First-principles data

| Compound | Case | Theory | Remark | Result |
|---|---|---|---|---|
| loss of one H atom from adsorbed C2H5 to the Rh(111) surface, leaving C2H4* and H* | - | rev-vdW-DF2 | this method missed its lab check | activation barrier from the adsorbed reactant 0.36 eV |
| the reaction Mo(CH2CHCH2)Cp(CO)2* → MoCp(CO)2* + CH2CHCH2* on Mo(110) precovered with 4.6 H per nm² | 1.75 nm² cell | rev-vdW-DF2 | this method missed its lab check on clean surfaces' barriers; a bond is so stretched that an adsorbate may be little more than its pieces; an adsorbed state may be short-lived; only an estimate, as no saddle converged | activation barrier from the adsorbed reactant 0.12 eV |
| reaction Co(tmeda)Cl2* → CoCl2* + tmeda* on Al/Co-terminated CoAl(110) | tmeda: tetramethylethylenediamine | optB88-vdW//rev-vdW-DF2 | the same calculation in rev-vdW-DF2 missed its lab check; only an estimate, as no saddle converged | activation barrier from the adsorbed reactant 0.79 eV; energy of the transition state relative to the gas-phase reactant -1.25 eV |
| loss of one H atom from adsorbed NH3 to the Ru(10-15) surface, leaving NH2* and H* | - | r2SCAN+rVV10//rev-vdW-DF2 | the same calculation in rev-vdW-DF2 missed its lab check | activation barrier from the adsorbed reactant 0.86 eV; energy of the transition state relative to the gas-phase reactant -0.62 eV |